Crystal & Space group & Case & Theory & Remark & Result \\
\hline
tetragonal Zr$_5$Ni$_4$Al & P4/m & vanadium incorporated on the Zr sublattice (4-fold site), 1 of 15 replaced & r2SCAN & - & lattice constant a 7.164 Å; lattice constant c 3.269 Å; mean distance from the doped site to its 4 nearest neighbours 2.799 Å; change in volume per atom -1.324 % \\
MgZn5STe3Se2 & Pm & - & LDA & doubtful: it includes the strain energy of another functional's geometry & formation energy -0.5 eV per atom \\
Ru2NiCu & P4/mmm & Fe substituting for Cu, 1 in 9 & r2SCAN+rVV10 & - & density of states within about 0.4 eV of the Fermi level 1.142 states/eV per atom; spin polarisation near the Fermi level 3.41 %; largest spin moment on one atom 2.852 μB \\
monoclinic Mg$_2$Cd$_3$STe$_4$ & Cm & (010) surface plane, 4.5 Å thin film & r2SCAN & - & electron affinity 3.1 eV \\
orthorhombic TiW$_4$CN$_4$ & Amm2 & - & PBEsol & - & density of states within about 0.4 eV of the Fermi level 0.338 states/eV per atom \\
MgSc3Zn & Cmcm & - & PBEsol & - & formation energy -0.1 eV per atom \\
monoclinic Cd$_5$ZnSe$_4$Te$_2$ & Cm & neutral Se vacancy ($\mathrm{V_{Se}}$) (site 3 of 4), supercell size: 36 atoms, reference: pure elements & LDA & doubtful: it includes the strain energy of another functional's geometry & formation energy 3.3 eV \\
hexagonal SrCaNI & P6$_3$mc & neutral I vacancy ($\mathrm{V_{I}}$), 32-atom supercell & HSE06 & doubtful: the run may have ended in a false, metastable or unconverged electronic or spin state & calculated widest gap near the Fermi level 1.438 eV; calculated gap between filled and empty levels 0.000 eV; net spin moment of the cell 0.500 μB; largest spin moment on one atom 0.010 μB \\
Sr$_2$In$_2$O$_5$ & - & film with its surfaces parallel to the (100) planes, approximately 14 Å thick, indexed in the ordered unit cell, with Ba on the outermost Sr sites & r2SCAN & - & electron affinity 1.6 eV \\
tetragonal Y$_3$Ru$_2$In & P4/mmm & - & r2SCAN & - & lattice constant a 3.462 Å; lattice constant c 10.98 Å \\
monoclinic In$_2$Ga$_3$Al$_2$N$_7$ & Cm & C incorporated on the N sublattice ($\mathrm{C_{N}}$) (next to 3 Al and 1 Ga), 1 of 21 replaced & r2SCAN & - & net spin moment of the cell 1 μB; largest spin moment on one atom 0.446 μB \\
monoclinic Sb$_6$S$_4$Se$_2$Te$_3$ & Cm & nanosheet, 2-layer & HSE12s & doubtful & electron affinity 4.3 eV \\
monoclinic La$_4$SnPbO$_{10}$ & P2/m & - & HISS & - & longitudinal speed of sound in a polycrystal 5.749 km/s; transverse speed of sound in a polycrystal 3.016 km/s; elastic Debye temperature 420.5 K \\
Sr3Ag & R-3c & - & r2SCAN & - & volume 48 Å³ per atom \\
CuMoO$_4$-III & P-1 & (010) surface plane, 4.8 Å thin film & PBEsol & not the ground state; doubtful: two programs disagree under PBEsol & largest spin moment on one atom 0.000 μB \\
monoclinic In$_4$HgTe$_3$ & P2/c & As incorporated on the Te sublattice ($\mathrm{As_{Te}}$) (site 2 of 3), 1 of 12 replaced & HSE06 & doubtful: it includes the strain energy of another functional's geometry & substitution energy 0.6 eV \\
SrGaSi & P-6m2 & Ni substituting for Ga, 1 in 8 & r2SCAN & - & density of states within about 0.4 eV of the Fermi level 0.343 states/eV per atom \\
orthorhombic NbCl$_2$I$_2$ & Immm & neutral I vacancy ($\mathrm{V_{I}}$) (site 2 of 2), supercell size: 40 atoms, reference: pure elements & PBEsol & doubtful: it includes the strain energy of another functional's geometry & formation energy 2.0 eV \\
tetragonal Ba$_2$LaTi$_2$O$_7$ & I4/mmm & neutral interstitial C atom ($\mathrm{C_{i}}$), supercell size: 24 atoms, reference: pure elements & MACE-MPA-0 (machine-learned potential) & - & formation energy 3.6 eV \\
rhombohedral MgGa$_2$HfO$_6$ & R3 & neutral O vacancy ($\mathrm{V_{O}}$) (site 2 of 2), supercell size: 40 atoms, reference: pure elements & r2SCAN & - & formation energy 5.3 eV \\
In2SbSe & P4/mmm & (110) surface, 14.8 Å film & PBEsol & - & density of states within about 0.2 eV of the Fermi level 0.279 states/eV per atom \\
monoclinic TbHO$_2$ & - & (010) surface plane, 3.6 Å thin film & HSE06 & - & electron affinity 1.2 eV \\
tetragonal V$_4$Rh$_5$ & I4/mmm & - & r2SCAN+D3(BJ) & - & density of states within about 0.2 eV of the Fermi level 1.137 states/eV per atom \\
monoclinic InAl$_5$As$_6$ & C2 & (100) surface plane, 18.3 Å thin film & r2SCAN & - & mean distance to the nearest neighbour 2.458 Å; distance between the film's outermost nuclei 16.98 Å; shortest distance between two atoms 2.418 Å \\